the reaction CH3C(CH2)C(CH3)CHO* → CH3C(CH)C(CH3)CHO* + H* on Ru(10-15) by harmonic transition-state theory on RPBE//rev-vdW-DF2 -> log10 k_fwd (s⁻¹) at 200 °C 4.4, log10 k_fwd (s⁻¹) at 300 °C 6.0, log10 k_fwd (s⁻¹) at 400 °C 7.1, log10 of the reverse rate coefficient in s⁻¹ per surface site at 300 °C, for unit coverages of the reacting species 11.4